DFT results

When SrEu in Cmmm is calculated with r2SCAN, the average volume per atom is 49.8 Å3/atom. When TbSeVO$_{6}$ in P$\bar{3}$1c, No. 163 is calculated with PBE+U (remark: 4f levels left out), the calculated lowest unoccupied minus highest occupied band energy on the Brillouin-zone sampling grid (can exceed the band gap, 0 if smaller than 0.1 eV) is 1.33 eV. When Ga$_{8}$P$_{5}$As$_{3}$ in Pm, No. 6 (+1.5% biaxial strain in the (100) plane, other dimensions held) is calculated with HSE06@PBE, the calculated minimum direct band gap is 1.487 eV. When wurtzite zinc telluride (+1.5% biaxial strain in the (0001) plane) is calculated with LDA (remark: doubtful: it includes the strain energy of another functional's geometry), the E(ε) − E(0) is 11.03 meV atom⁻¹. When Fe$_{2}$Co in Cmmm, No. 65 (on the lattice of CoAl2) is calculated with LDA, the mean nearest-neighbor separation is 2.505 Å and the average distance from the Fe site to the atoms in its nearest-neighbour shell is 2.655 Å. When FeScLa$_{2}$O$_{6}$ in R$\bar{3}$, No. 148 (at 10 GPa) is calculated with r2SCAN (remark: doubtful: the run may have ended in a false, metastable or unconverged electronic or spin state), the maximum local spin moment is 0.926 Bohr magnetons. When Pd3P2S8 in P-3m1 is calculated with rev-vdW-DF2, the harmonic mean of the directional hole effective masses is 1.199 m_e. When GeGa$_{4}$Te$_{7}$ in P$\bar{3}$m1, No. 164 is calculated with LDA, the enthalpy of formation is -0.17 eV atom⁻¹. When NaMgVO4 in Cmcm (+1% uniaxial strain along [001]) is calculated with PBEsol, the lattice parameter a is 5.593 Å, the b lattice parameter is 8.766 Å, the unit-cell parameter c is 6.821 Å, the theoretical density is 3.222 g/cc, the mean nearest-neighbor separation is 1.827 Å and the smallest first-neighbour distance of vanadium is 1.682 Å. We ran MACE-MPA-0 (machine-learned potential) on LaYO3 in P3m1 (+1.5% biaxial strain in the (10-10) plane) and found that its average volume per atom is 15.4 Å3/atom. When Ga$_{3}$In$_{3}$N$_{4}$Sb$_{2}$ in Cm, No. 8 is calculated with PET-MAD-S 1.6+D3(BJ) (machine-learned potential), the bulk modulus K is 90 GPa. When Si$_{3}$CGe$_{2}$ in P3m1, No. 156 is calculated with PBE, the electronic DOS in a window of about ±0.2 eV centered on the Fermi energy is 0.116 states/eV per atom, the arithmetic mean of the Voigt and Reuss shear moduli is 55.56 GPa, the isotropic Young's modulus in the Voigt–Reuss–Hill (VRH) scheme is 137.6 GPa, the elastic tensor component C$_{11}$ is 145.6 GPa, the elastic tensor component C$_{12}$ is 54.82 GPa and the elastic tensor component C$_{13}$ is 41.14 GPa.